Calculated properties

We ran r²SCAN on ordered K0.5Li0.5Te (P6_3/mmc) (external pressure of 1.5 GPa) and found that its lowest optical phonon at the zone centre (negative if imaginary) is -40.89 cm⁻¹.

When hcp Cd is calculated with MACE-MPA-0 (machine-learned potential), the lowest optical phonon at the zone centre (negative if imaginary) is 29.78 cm⁻¹.